First-principles data

SnSi4C2Ge3 (space group Cm, monoclinic) / SevenNet-l3i5 (machine-learned potential) (remark: without LO-TO splitting) / highest zone-center phonon frequency: 808 cm⁻¹
InNa5S4 (space group P2_1/m, monoclinic), under biaxial strain of -0.75% in the (010) plane / DFT (PBEsol) / mean electron effective mass: 0.27 electron masses
Co2MoVSi2 (space group Pmn2_1, orthorhombic), under biaxial strain of -0.75% in the (001) plane / DFT (PBEsol) / longest distance from V to its first shell of neighbours: 3.174 Å / strain normal to the (001) plane: 0.603 %
Hf4SeS3Te4, sheet, biaxially strained in plane by -2% / DFT (PBE) (remark: doubtful) / work function: 4.79 eV
α-quartz silica, (0001)-plane biaxial strain: +1.6%, cell clamped out of plane / PW91 (remark: doubtful: it includes the strain energy of another functional's geometry) / energy relative to the unstrained cell: -7.385 meV/atom
Ti2LaCsS6 (space group P-6m2, hexagonal), under an applied pressure of 4.5 GPa / DFT (PBE) / density of states within about 0.2 eV of the Fermi level: 0.281 states/eV per atom
Au2S3 (space group Fdd2) / mBJ / computed smallest direct gap: 0.756 eV
Ru3Co5Si2Ge2 (space group Pmm2, orthorhombic) / DFT (PBE) / formation energy: -0.12 eV per atom
HfTi3VN5 (space group Cm) / MACE-MPA-0 (machine-learned potential) / volume: 9.9 Å³ per atom
AlCaAgAs2 (space group Pmmm, orthorhombic) / PW91 / density of states within about 0.2 eV of the Fermi level: 0.345 states/eV per atom
ScBi2AlO6 (space group R3), +3% biaxial strain in the (0001) plane / AM05 / hole mass (harmonic mean over directions): 2.295 m_e
ZnMg2O3 (space group P-3m1, trigonal) / DFT-LDA / volume: 9.1 Å³ per atom
LaNi2Si (space group R-3m) / PW91 / density of states within about 0.2 eV of the Fermi level: 0.714 states/eV per atom / mean Fermi velocity: 4.174 10⁵ m/s
NaNCO (space group R3m, rhombohedral) / r2SCAN meta-GGA / computed band gap: 4.99 eV
VSr2AlO6 (space group P4/mmm, tetragonal) / DFT (PBEsol) / formation energy: -3.06 eV per atom
WSeTe (space group P63mc) / rev-vdW-DF2 / computed smallest direct gap: 1.214 eV
Cr2FeSe4 (space group C2/m, monoclinic), under biaxial strain of +1.5% in the (010) plane / DFT-LDA / density of states within about 0.2 eV of the Fermi level: 0.928 states/eV per atom / energy relative to the unstrained cell: 4.857 meV/atom / mean in-plane stress, positive in tension: 3.061 GPa
Sn3GeSi2N8 (space group Pm, monoclinic), (001)-plane biaxial strain: +2.4%, cell clamped out of plane / DFT (PBEsol) / energy relative to the unstrained cell: 13.91 meV/atom / mean in-plane stress, positive in tension: 7.016 GPa
B3P2As (space group I-4m2, tetragonal), ε_[100] = -1%, uniaxial / DFT (PBEsol) / volume: 12.1 Å³ per atom
ScAlN2 (space group R-3m) / DFT-LDA / volume: 9.5 Å³ per atom
TlSn3N (space group Pm-3m, cubic) / DFT (PBE) / density: 8.075 g/cm³ / mean distance to the nearest neighbour: 2.657 Å / lattice constant a: 4.907 Å / mean distance from the Sn site to its 2 nearest neighbours: 2.453 Å
MoW3O12 (space group Pmm2, orthorhombic) / r2SCAN meta-GGA (remark: without LO-TO splitting) / highest zone-center phonon frequency: 1046 cm⁻¹
Sn2YKO6 (space group Amm2, orthorhombic), under an applied pressure of 7.5 GPa / DFT-LDA / computed smallest direct gap: 2.742 eV
InAlCO (space group P63mc) / DFT (PBEsol) / lattice constant a: 3.291 Å / lattice constant c: 10.49 Å / density: 5.731 g/cm³ / mean distance to the nearest neighbour: 1.978 Å